Compound & Symmetry & Case & Method & Remark & Result & experimental value \\
\hline
Hg$_{5}$STe$_{4}$ & No. 160 & - & Stillinger-Weber (force field) & - & VRH shear modulus G 15.63 GPa; modulus of elasticity (Hill average) 42.17 GPa; C11 69.89 GPa; C12 36.76 GPa; C13 33.34 GPa; C33 71.68 GPa & - \\
ZnSnSe$_{2}$ & No. 187 & - & DFT-LDA & - & E$_{form}$ -0.3 eV per atom & - \\
manganese selenide & No. 166 & +2% biaxial strain in the (0001) plane, other dimensions held & HSE06 hybrid DFT & - & calculated VBM–CBM gap 2.6 eV & unstrained MnSe (NaCl type, Fm-3m): band gap 2.5 eV \\
Ga$_{2}$InP$_{3}$ & No. 119 & - & GFN1-xTB (tight binding) & - & mean atomic volume 23 Å3/atom & - \\
Ru$_4$CoPtNi$_2$ & P4/mmm, No. 123 & - & MACE-MPA-0 (machine-learned potential) & - & C44 174.7 GPa & - \\
AlBN$_{2}$ & No. 156 & at 20 GPa & DFT (PBEsol) & - & hole conductivity effective mass (directional harmonic mean) 1.005 mₑ & - \\
HgCdSSe & No. 156 & - & vdW-DF-cx & without LO-TO splitting & highest-frequency Γ mode without LO–TO splitting 270 cm⁻¹ & - \\
MgZnSe2 & R-3m & - & DFT (PBEsol) & without LO-TO splitting & highest-frequency Γ mode without LO–TO splitting 272 cm⁻¹ & - \\
Ag2S & Fm-3m & on the lattice of Na2S & HSE06 hybrid DFT & - & calculated VBM–CBM gap 0.0 eV & unstrained Ag2S (α): band gap 0.9 eV (bulk, approximate) \\
GeBi$_{2}$SeTe$_{3}$ & No. 44 & - & MS2 & doubtful: it includes the strain energy of another functional's geometry & E$_{form}$ -0.1 eV per atom & - \\
Pb$_{4}$SSe$_{2}$Te & No. 6 & - & rev-vdW-DF2 & doubtful: the gap is so narrow that the bands may be inverted & m$_{e}$* 0.21 mₑ & - \\
Mo$_{3}$Ru$_{4}$ & No. 166 & - & DFT-LDA & - & calculated VBM–CBM gap 0.0 eV & - \\
In$_{4}$C$_{2}$TeSe & No. 160 & - & r2SCAN+D3(BJ) & - & mean atomic volume 23 Å3/atom & - \\
PtZrS$_{2}$Se$_{2}$ & No. 12 & +1% biaxial strain in the (100) plane, other dimensions held & DFT-LDA & - & E$_{strained}$ − E$_{unstrained}$ 1.913 meV/atom; average of the two in-plane principal stresses (tension taken as positive) 1.474 GPa & - \\
VBiCs$_{4}$Cl$_{12}$ & No. 166 & - & MACE-MPA-0 (machine-learned potential) & - & bulk modulus 5 GPa & - \\
Y2PTe2O & P-3m1 & - & MACE-MPA-0 (machine-learned potential) & - & VRH shear modulus G 33.04 GPa; modulus of elasticity (Hill average) 86.40 GPa; C11 104.2 GPa; C12 45.47 GPa; C13 65.56 GPa; C33 124.2 GPa & - \\
Al$_{2}$InP$_{3}$ & No. 25 & +3% uniaxial strain along [010] & DFT (PBE) & - & mean atomic volume 23 Å3/atom & - \\
ZnMgO$_{2}$ & No. 51 & -1% biaxial strain in the (100) plane & PBE+D3(BJ) & - & cell parameter a 4.357 Å; lattice parameter b 3.455 Å; c lattice constant 5.946 Å; mass density 4.515 g/cm^3; average nearest-neighbor distance 1.980 Å; shortest O–neighbor distance in the first coordination shell 1.972 Å & - \\
Sn$_{4}$AsF$_{4}$Cl & No. 8 & +2% biaxial strain in the (010) plane & HSE06@PBE & - & calculated direct band gap 1.141 eV & - \\
Ni$_{2}$TeO & No. 123 & - & DFT (PBEsol) & not the ground state & mean atomic volume 14 Å3/atom & - \\
Ni$_{2}$Co$_{3}$Fe & No. 156 & - & EAM (force field) & - & mean atomic volume 11 Å3/atom & - \\
HZO & No. 11 & -1.5% biaxial strain in the (010) plane & TPSS & doubtful: the differences between the cells may be largely numerical noise or rounding & hole conductivity effective mass (directional harmonic mean) 1.647 mₑ & - \\
AlGaP$_{2}$ & No. 8 & +2% biaxial strain in the (010) plane & DFT (PBE) & - & E$_{strained}$ − E$_{unstrained}$ 8.519 meV/atom; average of the two in-plane principal stresses (tension taken as positive) 3.287 GPa & - \\
Re$_{2}$AuNaO$_{8}$ & No. 82 & at 1.5 GPa & DFT (PBEsol) & doubtful & hole conductivity effective mass (directional harmonic mean) 4.071 mₑ & - \\